1. (101) MoSi2-type Ti2Pd surface, 8.8 Å slab: AM05 work function Φ 2.67 eV